First-principles data

r2SCAN gives Ac₂Ta₂O₇Cl₂ [C2/m, no. 12] an electron effective mass of 3.10 m_e.

r2SCAN gives CaMnRuAs2 [I-4m2] a shear modulus of 28.1 GPa, a Young's modulus of 74.7 GPa, a Poisson ratio of 0.33, a density of 6.17 g/cm³, a hydrostatic bulk modulus of 67.8 GPa and a universal anisotropy index of 1.3.

r2SCAN predicts that scheelite-type potassium tetraoxotechnetate(VII) [I4₁/a, no. 88] has an elastic constant (C11) of 39.4 GPa, an elastic constant (C12) of 18.6 GPa, an elastic constant (C13) of 17.5 GPa, an elastic constant (C33) of 39.8 GPa, an elastic constant (C44) of 15.4 GPa and an elastic constant (C66) of 15.5 GPa.

r²SCAN+rVV10 shifted to the HSE06 gap predicts that K₂NaInBr₄ [P2/m, no. 10] has a refractive index at long wavelengths of 1.82, an electronic permittivity of 3.32, a refractive index at 589 nm of 1.88, a birefringence at long wavelengths of 0.020, a birefringence at 589 nm of 0.019 and a Abbe number of 18.

r2SCAN predicts that Ti₂AgN [Cmcm, no. 63] has an electrons per atom (filled shells, Ti 3d) of 2.7, a band centre from the Fermi level (filled shells, Ti 3d) of -2.45 eV, an electrons per atom (filled shells, Ag 4d) of 9.7, a band centre from the Fermi level (filled shells, Ag 4d) of -5.11 eV, an electrons per atom (filled shells, N 2p) of 4.1 and a band centre from the Fermi level (filled shells, N 2p) of -5.63 eV.

r2SCAN predicts that Sr₂NiPd₃As₄ [P-4m2, no. 115] has a reflectance (450 nm) of 30 %, a reflectance (550 nm) of 46 %, a reflectance (633 nm) of 59 % and a reflectance (650 nm) of 60 %.

r2SCAN predicts that La₂Cu₄AuSi₃ [P-4m2, no. 115] has a volume of 17.7 Å³/atom.

r2SCAN gives Mn₂O₂Se [I4/mmm, no. 139] a nearest neighbours (Mn–O) of 2.06 Å and a nearest neighbours (Mn–Se) of 2.73 Å.

r2SCAN predicts that Ba3Ag4Au2 [C2/m] has a permittivity at 633 nm (ε1) of -6.1 and a permittivity at 633 nm (ε2) of 13.

r2SCAN gives Sr2Zn5Sn3 [Ibam] a field gradient Vzz (Sr) of 2.18 ×10²¹ V/m², a field gradient's asymmetry (Sr) of 0.07, a quadrupole coupling size (Sr) of 16.1 MHz and a highest NQR line (Sr) of 2.68 MHz.

r2SCAN gives LaMg2Cu2Sn2 [R-3m] an absorption of a small sphere in water (400 to 700 nm) of 11 μm²/μm³ and an absorption of a small sphere in water (700 to 1350 nm) of 5.1 μm²/μm³.

r2SCAN gives Sc₈IrSn₂ [C2/m, no. 12] a mean Bader basin volume (Sc) of 16.0 Å³, a mean Bader basin volume (Ir) of 42.0 Å³ and a mean Bader basin volume (Sn) of 40.6 Å³.

r2SCAN gives Zr₂Ni₂Si₃ [Cmcm, no. 63] a plasma frequency of 2.10 eV, a rms Fermi velocity of 2.58 ×10⁵ m/s, a resistivity times mean free path of 33.7 ×10⁻¹⁶ Ω m², a lowest plasma frequency of 1.50 eV, a highest plasma frequency of 2.35 eV and a resistivity times mean free path along best axis of 26.9 ×10⁻¹⁶ Ω m².

r2SCAN gives CaMgNiH₄ [P2₁3, no. 198] a gap slope with pressure of 19.1 meV/GPa, a calculated gap slope with log volume of -0.97 eV, a calculated least direct gap slope with log volume of -1.06 eV and a hydrostatic bulk modulus of 50.8 GPa.

r2SCAN predicts that TiMn₂C [P4/nmm, no. 129] has an absorption of a small sphere in water (400 to 700 nm) of 12 μm²/μm³ and an absorption of a small sphere in water (700 to 1350 nm) of 5.5 μm²/μm³.

r2SCAN predicts that La₆CrSn₂S₁₄ [P1, no. 1] has an electron mass (at 14° from the normal to the bc plane) of 4.1 m_e, an electron mass (at 11° from [011]) of 6.2 m_e and an electron mass (at 15° from [01−1]) of 13 m_e.

r2SCAN predicts that Sr₁₆Cu₈O₂₃ [P-1, no. 2] has an electron density of states mass of 9.5 m_e, an effective density of conduction states at 300 K of 7.4e+20 per cm³, a distance to the next conduction band of its spin of 0.11 eV, a hole mass of 10 m_e, a hole density of states mass of 14 m_e and an effective density of valence states at 300 K of 1.3e+21 per cm³.

r2SCAN predicts that Ba₂Fe₂Si₂C [C2/m, no. 12] has a plasma frequency of 2.29 eV, a rms Fermi velocity of 2.89 ×10⁵ m/s, a resistivity times mean free path of 29.3 ×10⁻¹⁶ Ω m², a lowest plasma frequency of 1.08 eV, a highest plasma frequency of 3.19 eV and a resistivity times mean free path along best axis of 16.3 ×10⁻¹⁶ Ω m².

HSE06 predicts that EuCrAmSnO₆ [F-43m, no. 216] has a calculated gap of one spin of 3.65 eV.

r2SCAN gives Ba₄PtAs [I4/mcm, no. 140] a field gradient Vzz (Ba) of 4.23 ×10²¹ V/m², a field gradient's asymmetry (Ba) of 0.55, a quadrupole coupling size (Ba) of 24.1 MHz, a highest NQR line (Ba) of 12.7 MHz, a field gradient Vzz (As) of -0.52 ×10²¹ V/m² and a field gradient's asymmetry (As) of 0.00.

r2SCAN predicts that Pt₇Sn₃ [C2/m, no. 12] has a states at the Fermi level of 0.24 per eV per atom.

r²SCAN+rVV10 gives Zr₃BrCl₇ [P3m1, no. 156] a quadrupole coupling size (Br) of 49.8 MHz and a highest NQR line (Br) of 24.9 MHz.

r2SCAN predicts that AgSb₂O₆ [C2/m, no. 12] has a gap slope with pressure of -11.4 meV/GPa, a calculated gap slope with log volume of 1.13 eV, a calculated least direct gap slope with log volume of 0.72 eV, a log moment slope with log volume of -0.31 and a hydrostatic bulk modulus of 98.7 GPa.

r2SCAN predicts that CuMnS₂ [Cm, no. 8] has a mean Bader charge (Cu) of 0.57 e, a mean Bader charge (Mn) of 1.21 e and a mean Bader charge (S) of -0.89 e.